Simulation summary

[GGA-PBE] SrLaPd4Ge4 in P4/mmm, 1 + 1 superlattice: average volume per atom = 20.1 Å³/atom
[GGA-PBEsol] AgNaCl2 in No. 123, SL with (m, n) = (1, 1): average volume per atom = 20.8 Å³/atom
[GGA-PBEsol] VTiSi2 in No. 71: average volume per atom = 13.5 Å³/atom
[GGA-PBEsol] NbTaCN in No. 156, SL with (m, n) = (4, 4): average volume per atom = 10.7 Å³/atom